| Compound | System | Functional | Remark | Result |
|---|---|---|---|---|
| gaseous HfCl(NH2)3 | name: triamidochlorohafnium | binary-encounter-Bethe (BEB) theory on G0W0 levels//ωB97X-D3(BJ) | not checked against measurements | electron-impact ionization rate coefficient (Maxwellian electrons, kT = 2 eV) 5.2e-16 m³/s; electron-impact ionization rate coefficient (Maxwellian electrons, kT = 3 eV) 4.1e-15 m³/s; electron-impact ionization rate coefficient (Maxwellian electrons, kT = 5 eV) 2.6e-14 m³/s; electron-impact ionization rate coefficient (Maxwellian electrons, kT = 10 eV) 1.2e-13 m³/s |
| gaseous AsMe | name: methylarsenic | binary-encounter-Bethe (BEB) theory on G0W0 levels//ωB97X-D3(BJ) | not checked against measurements | electron-impact ionization rate coefficient (Maxwellian electrons, kT = 2 eV) 4.6e-16 m³/s; electron-impact ionization rate coefficient (Maxwellian electrons, kT = 3 eV) 2.9e-15 m³/s; electron-impact ionization rate coefficient (Maxwellian electrons, kT = 5 eV) 1.5e-14 m³/s; electron-impact ionization rate coefficient (Maxwellian electrons, kT = 10 eV) 6.6e-14 m³/s |
| gaseous MoHF2 | name: difluorohydridomolybdenum | binary-encounter-Bethe (BEB) theory on Hartree-Fock orbitals with an ωB97M-V threshold | not checked against measurements | electron-impact ionization rate coefficient (Maxwellian electrons, kT = 2 eV) 1e-16 m³/s |
| gaseous WCl5(OSiMe3) | name: pentachloro(trimethylsiloxo)tungsten | binary-encounter-Bethe (BEB) theory on G0W0 levels//ωB97X-D3(BJ) | not checked against measurements | electron-impact ionization rate coefficient (Maxwellian electrons, kT = 2 eV) 7.1e-16 m³/s; electron-impact ionization rate coefficient (Maxwellian electrons, kT = 3 eV) 6.7e-15 m³/s; electron-impact ionization rate coefficient (Maxwellian electrons, kT = 5 eV) 4.8e-14 m³/s; electron-impact ionization rate coefficient (Maxwellian electrons, kT = 10 eV) 2.6e-13 m³/s |
| gaseous Cr(CO)4(NH3) | name: amminetetracarbonylchromium | binary-encounter-Bethe (BEB) theory on Hartree-Fock orbitals with an ωB97M-V threshold | not checked against measurements; its ionization threshold is unsure | electron-impact ionization rate coefficient (Maxwellian electrons, kT = 2 eV) 6.7e-16 m³/s; electron-impact ionization rate coefficient (Maxwellian electrons, kT = 3 eV) 3.7e-15 m³/s; electron-impact ionization rate coefficient (Maxwellian electrons, kT = 5 eV) 1.9e-14 m³/s; electron-impact ionization rate coefficient (Maxwellian electrons, kT = 10 eV) 1e-13 m³/s |
| gaseous FeF(CO)4 | name: tetracarbonylfluoroiron | binary-encounter-Bethe (BEB) theory on Hartree-Fock orbitals with an ωB97M-V threshold | not checked against measurements; its ionization threshold is unsure | electron-impact ionization rate coefficient (Maxwellian electrons, kT = 2 eV) 2.3e-16 m³/s; electron-impact ionization rate coefficient (Maxwellian electrons, kT = 3 eV) 1.5e-15 m³/s; electron-impact ionization rate coefficient (Maxwellian electrons, kT = 5 eV) 9.9e-15 m³/s |
| gaseous GaF3(py) | name: trifluoro(pyridine)gallium | binary-encounter-Bethe (BEB) theory on G0W0 levels//ωB97X-D3(BJ) | not checked against measurements | electron-impact ionization rate coefficient (Maxwellian electrons, kT = 2 eV) 1.6e-16 m³/s; electron-impact ionization rate coefficient (Maxwellian electrons, kT = 3 eV) 1.8e-15 m³/s; electron-impact ionization rate coefficient (Maxwellian electrons, kT = 5 eV) 1.5e-14 m³/s; electron-impact ionization rate coefficient (Maxwellian electrons, kT = 10 eV) 9.7e-14 m³/s |
| gaseous VO(OH)3 | name: trihydroxooxovanadium | binary-encounter-Bethe (BEB) theory on G0W0 levels//ωB97X-D3(BJ) | not checked against measurements | electron-impact ionization rate coefficient (Maxwellian electrons, kT = 2 eV) 1.1e-16 m³/s; electron-impact ionization rate coefficient (Maxwellian electrons, kT = 3 eV) 1.3e-15 m³/s; electron-impact ionization rate coefficient (Maxwellian electrons, kT = 5 eV) 1e-14 m³/s; electron-impact ionization rate coefficient (Maxwellian electrons, kT = 10 eV) 6.2e-14 m³/s |
| gaseous Co(OH)2 | name: dihydroxocobalt | binary-encounter-Bethe (BEB) theory on G0W0 levels//ωB97X-D3(BJ) | not checked against measurements | electron-impact ionization rate coefficient (Maxwellian electrons, kT = 2 eV) 1.4e-16 m³/s; electron-impact ionization rate coefficient (Maxwellian electrons, kT = 3 eV) 1.3e-15 m³/s; electron-impact ionization rate coefficient (Maxwellian electrons, kT = 5 eV) 8.8e-15 m³/s; electron-impact ionization rate coefficient (Maxwellian electrons, kT = 10 eV) 4.8e-14 m³/s |
| gaseous WO2H2 | name: dihydridodioxotungsten | binary-encounter-Bethe (BEB) theory on G0W0 levels//ωB97X-D3(BJ) | not checked against measurements | electron-impact ionization rate coefficient (Maxwellian electrons, kT = 2 eV) 8.7e-17 m³/s; electron-impact ionization rate coefficient (Maxwellian electrons, kT = 3 eV) 1e-15 m³/s; electron-impact ionization rate coefficient (Maxwellian electrons, kT = 5 eV) 8.5e-15 m³/s; electron-impact ionization rate coefficient (Maxwellian electrons, kT = 10 eV) 5.1e-14 m³/s |
| gaseous Ir(NMe2)2 | name: bis(dimethylamido)iridium | binary-encounter-Bethe (BEB) theory on G0W0 levels//ωB97X-D3(BJ) | not checked against measurements | electron-impact ionization rate coefficient (Maxwellian electrons, kT = 2 eV) 1.7e-15 m³/s; electron-impact ionization rate coefficient (Maxwellian electrons, kT = 3 eV) 9.7e-15 m³/s; electron-impact ionization rate coefficient (Maxwellian electrons, kT = 5 eV) 4.8e-14 m³/s; electron-impact ionization rate coefficient (Maxwellian electrons, kT = 10 eV) 2.1e-13 m³/s |
| gaseous Cr(C2H4)(CO)4 | name: tetracarbonyl(ethylene)chromium | binary-encounter-Bethe (BEB) theory on G0W0 levels//ωB97X-D3(BJ) | not checked against measurements | electron-impact ionization rate coefficient (Maxwellian electrons, kT = 2 eV) 7.6e-16 m³/s; electron-impact ionization rate coefficient (Maxwellian electrons, kT = 3 eV) 4.7e-15 m³/s; electron-impact ionization rate coefficient (Maxwellian electrons, kT = 5 eV) 2.7e-14 m³/s; electron-impact ionization rate coefficient (Maxwellian electrons, kT = 10 eV) 1.4e-13 m³/s |
| gaseous NI3 | name: nitrogen triiodide | binary-encounter-Bethe (BEB) theory on G0W0 levels//ωB97X-D3(BJ) | not checked against measurements | electron-impact ionization rate coefficient (Maxwellian electrons, kT = 2 eV) 1.1e-15 m³/s; electron-impact ionization rate coefficient (Maxwellian electrons, kT = 3 eV) 7.4e-15 m³/s; electron-impact ionization rate coefficient (Maxwellian electrons, kT = 5 eV) 4e-14 m³/s; electron-impact ionization rate coefficient (Maxwellian electrons, kT = 10 eV) 1.7e-13 m³/s |
| gaseous SnCl3(hfac) | name: trichloro(hexafluoroacetylacetonato)tin | binary-encounter-Bethe (BEB) theory on Hartree-Fock orbitals with an ωB97M-V threshold | not checked against measurements | electron-impact ionization rate coefficient (Maxwellian electrons, kT = 2 eV) 2.1e-16 m³/s; electron-impact ionization rate coefficient (Maxwellian electrons, kT = 3 eV) 2.4e-15 m³/s; electron-impact ionization rate coefficient (Maxwellian electrons, kT = 5 eV) 2e-14 m³/s; electron-impact ionization rate coefficient (Maxwellian electrons, kT = 10 eV) 1.3e-13 m³/s |
| gaseous RuBr3 | name: ruthenium tribromide | binary-encounter-Bethe (BEB) theory on Hartree-Fock orbitals with an ωB97M-V threshold | not checked against measurements | electron-impact ionization rate coefficient (Maxwellian electrons, kT = 2 eV) 3.9e-16 m³/s; electron-impact ionization rate coefficient (Maxwellian electrons, kT = 3 eV) 3.4e-15 m³/s; electron-impact ionization rate coefficient (Maxwellian electrons, kT = 5 eV) 2.3e-14 m³/s |
| gaseous In(OMe) | name: methoxoindium | binary-encounter-Bethe (BEB) theory on G0W0 levels//ωB97X-D3(BJ) | not checked against measurements | electron-impact ionization rate coefficient (Maxwellian electrons, kT = 2 eV) 4.2e-16 m³/s; electron-impact ionization rate coefficient (Maxwellian electrons, kT = 3 eV) 2.8e-15 m³/s; electron-impact ionization rate coefficient (Maxwellian electrons, kT = 5 eV) 1.5e-14 m³/s; electron-impact ionization rate coefficient (Maxwellian electrons, kT = 10 eV) 7.1e-14 m³/s |
| gaseous MgCp(tBu) | name: (tert-butyl)(cyclopentadienyl)magnesium | binary-encounter-Bethe (BEB) theory on G0W0 levels//ωB97X-D3(BJ) | not checked against measurements | electron-impact ionization rate coefficient (Maxwellian electrons, kT = 2 eV) 1.2e-15 m³/s; electron-impact ionization rate coefficient (Maxwellian electrons, kT = 3 eV) 7.9e-15 m³/s; electron-impact ionization rate coefficient (Maxwellian electrons, kT = 5 eV) 4.4e-14 m³/s; electron-impact ionization rate coefficient (Maxwellian electrons, kT = 10 eV) 2.1e-13 m³/s |
| gaseous AlOCl | name: chlorooxoaluminium | binary-encounter-Bethe (BEB) theory on G0W0 levels//ωB97X-D3(BJ) | not checked against measurements | electron-impact ionization rate coefficient (Maxwellian electrons, kT = 2 eV) 1.9e-16 m³/s; electron-impact ionization rate coefficient (Maxwellian electrons, kT = 3 eV) 1.7e-15 m³/s; electron-impact ionization rate coefficient (Maxwellian electrons, kT = 5 eV) 1.1e-14 m³/s; electron-impact ionization rate coefficient (Maxwellian electrons, kT = 10 eV) 5.7e-14 m³/s |
| gaseous FeH | name: iron monohydride | binary-encounter-Bethe (BEB) theory on Hartree-Fock orbitals with an ωB97M-V threshold | not checked against measurements; Hartree-Fock's electronic state differs from DFT's, so it's rougher | electron-impact ionization rate coefficient (Maxwellian electrons, kT = 2 eV) 7.4e-16 m³/s; electron-impact ionization rate coefficient (Maxwellian electrons, kT = 3 eV) 3.6e-15 m³/s; electron-impact ionization rate coefficient (Maxwellian electrons, kT = 5 eV) 1.4e-14 m³/s; electron-impact ionization rate coefficient (Maxwellian electrons, kT = 10 eV) 5e-14 m³/s |
| gaseous B(SiH3)2 | name: bis(silyl)boron | binary-encounter-Bethe (BEB) theory on G0W0 levels//ωB97X-D3(BJ) | not checked against measurements | electron-impact ionization rate coefficient (Maxwellian electrons, kT = 2 eV) 5.2e-16 m³/s; electron-impact ionization rate coefficient (Maxwellian electrons, kT = 3 eV) 3.6e-15 m³/s; electron-impact ionization rate coefficient (Maxwellian electrons, kT = 5 eV) 2.1e-14 m³/s; electron-impact ionization rate coefficient (Maxwellian electrons, kT = 10 eV) 9.8e-14 m³/s |
| gaseous TeOBr2 | name: dibromooxotellurium | binary-encounter-Bethe (BEB) theory on G0W0 levels//ωB97X-D3(BJ) | not checked against measurements | electron-impact ionization rate coefficient (Maxwellian electrons, kT = 2 eV) 3.9e-16 m³/s; electron-impact ionization rate coefficient (Maxwellian electrons, kT = 3 eV) 3.4e-15 m³/s; electron-impact ionization rate coefficient (Maxwellian electrons, kT = 5 eV) 2.2e-14 m³/s; electron-impact ionization rate coefficient (Maxwellian electrons, kT = 10 eV) 1.1e-13 m³/s |
| gaseous SiBrI | name: bromoiodosilylene | binary-encounter-Bethe (BEB) theory on G0W0 levels//ωB97X-D3(BJ) | not checked against measurements | electron-impact ionization rate coefficient (Maxwellian electrons, kT = 2 eV) 6.9e-16 m³/s; electron-impact ionization rate coefficient (Maxwellian electrons, kT = 3 eV) 5e-15 m³/s; electron-impact ionization rate coefficient (Maxwellian electrons, kT = 5 eV) 2.8e-14 m³/s; electron-impact ionization rate coefficient (Maxwellian electrons, kT = 10 eV) 1.2e-13 m³/s |
| gaseous Ru(PF3)2 | name: bis(trifluorophosphine)ruthenium | binary-encounter-Bethe (BEB) theory on G0W0 levels//ωB97X-D3(BJ) | not checked against measurements; a ground state's spin is unsure | electron-impact ionization rate coefficient (Maxwellian electrons, kT = 2 eV) 6.5e-16 m³/s; electron-impact ionization rate coefficient (Maxwellian electrons, kT = 3 eV) 4.1e-15 m³/s; electron-impact ionization rate coefficient (Maxwellian electrons, kT = 5 eV) 2.3e-14 m³/s; electron-impact ionization rate coefficient (Maxwellian electrons, kT = 10 eV) 1.1e-13 m³/s |
| gaseous SiH2Ph | name: dihydrido(phenyl)silicon | binary-encounter-Bethe (BEB) theory on G0W0 levels//ωB97X-D3(BJ) | not checked against measurements | electron-impact ionization rate coefficient (Maxwellian electrons, kT = 2 eV) 8.4e-16 m³/s; electron-impact ionization rate coefficient (Maxwellian electrons, kT = 3 eV) 5.5e-15 m³/s; electron-impact ionization rate coefficient (Maxwellian electrons, kT = 5 eV) 3e-14 m³/s; electron-impact ionization rate coefficient (Maxwellian electrons, kT = 10 eV) 1.4e-13 m³/s |